Compound, Space group, Functional, Remark, Volume [Å³/atom]
MgYAu2, #38, WC, doubtful: it relaxed to a cell whose proportions differ from the given one's by over 8%, 20.9